First-principles data

crystal, symmetry, case, lab value, functional, result
Ti2ZrC3, P-3m1, "P dopant on a C site (next to 3 Ti and 3 Zr), 1 in 12", -, PET-OMAD-S (machine-learned potential), substitution energy 0.30 eV
hcp Ag (0001), -, 9.5 Å film, Ag (Fm-3m): work function = 4.52 eV, r2SCAN, work function 4.49 eV
PdPt7Ge4Si4, Cm, -, -, LDA, formation energy -0.62 eV/atom
hcp Ru (10-10), P63/mmc, 11.6 Å film, "work function = 4.6 eV (single crystal, (10-10) face, recommended from several methods)", LDA, work function 5.16 eV